Computed values

SiC in No. 156, (11-20) slab, slab thickness = 7.7 Å
functional: HSE06
remark: doubtful: the step to a band edge, which was taken from another method's bands, may not hold here
calculated band gap: 0.00 eV
measured: bulk SiC (hexagonal, P63mc): band gap 2.86 eV (single crystal, 300 K, indirect, optical absorption)

SnSi5 in P3m1, (11-20) surface, 7.9 Å film, hydrogen-capped
functional: SCAN
ionisation energy: 4.87 eV

PdAuIn$_4$Sb$_4$ in No. 21, (010) slab, slab thickness = 5.9 Å
functional: LDA
remark: doubtful
electronic density of states near the Fermi level (within about 0.2 eV): 0.559 states/eV per atom

SnGe in No. 51, In dopant on a Sn site, 12.5% In substitution
functional: GGA-PBEsol
electronic density of states near the Fermi level (within about 0.4 eV): 0.191 states/eV per atom

Sr$_3$CrN$_3$ in No. 176
functional: GGA-PBEsol
mean atomic volume: 18.9 Å3/atom

W$_2$MoS$_4$Se$_2$, Fe dopant on a W site (next to 6 S) in a sheet, 16.7% Fe substitution
functional: HSE03
remark: doubtful: the run may have ended in a false, metastable or unconverged electronic or spin state
ionisation energy: 5.30 eV

CuAu-ordered Ga2AsSb in P-4m2, Zn substituting for Ga, 1 in 16
functional: GGA-PBE
lattice parameter along the a axis: 4.228 Å
unit-cell edge length c: 5.995 Å
mean dopant–neighbour distance over the 4 closest atoms: 2.559 Å
relative change in mean atomic volume: -0.448 %

Li$_4$In$_2$AlAs in No. 12
functional: MACE-MPA-0 (machine-learned potential)
mean atomic volume: 18.0 Å3/atom

MgHg$_2$S$_3$ in No. 156, (11-20) slab, slab thickness = 8.2 Å
functional: r²SCAN
calculated direct band gap: 1.679 eV

β-Sn3N4 in P63/m
functional: GGA-PBEsol
ΔH$_f$: 0.22 eV per atom

CaSc$_2$Te$_2$Se$_2$ in No. 10
functional: PET-OMat-S+D3(BJ) (machine-learned potential)
mean atomic volume: 27.5 Å3/atom

Sr4In2PN in Amm2
functional: GGA-PBE
electronic density of states near the Fermi level (within about 0.2 eV): 0.501 states/eV per atom
arithmetic mean of the Voigt and Reuss shear moduli: 14.45 GPa
E$_{VRH}$: 36.86 GPa
ν (Hill average): 0.275
longitudinal sound velocity v$_l$ (polycrystalline): 3.311 km/s
S-wave velocity of the polycrystalline material: 1.843 km/s

AlInGa2O6 in R3
functional: GGA-PBE
mean atomic volume: 10.4 Å3/atom

orthorhombic NiGe in No. 62
functional: LDA
electronic density of states near the Fermi level (within about 0.2 eV): 0.292 states/eV per atom

CdHgSeTe in No. 160, Al dopant on a Cd site, 1 out of 7
functional: GGA-PBEsol
substitution energy E$_{sub}$: 0.34 eV

NiIBr, freestanding sheet
functional: HSE06
remark: doubtful
ionisation energy: 6.03 eV